Calculated properties

r2SCAN meta-GGA predicts that substitutional C on an Si site at the coincidence interface between tetragonal MoSi₂(110) and N-terminated hexagonal wurtzite AlN(000-1) (most stable site, solute coverage 1 atom per 0.71 nm², 4:9 coincidence cell, 0.1° rotation, AlN strained -2.8% and -3.1%) (remark: an idealized interface, with no sites tried inside the AlN) has a smallest C-Si spacing around the C solute of 1.93 angstrom, a smallest C-Mo spacing around the C solute of 2.43 angstrom, a C solute charge from Bader analysis of -2.36 e and a Voronoi cell volume of the C solute of 13.5 Å^3.